## rocksalt SrO, -2.4% [111] uniaxial strain
r²SCAN+D4 results
energy relative to the unstrained cell: 4.181 meV/atom
uniaxial stress, positive in tension: -3.192 GPa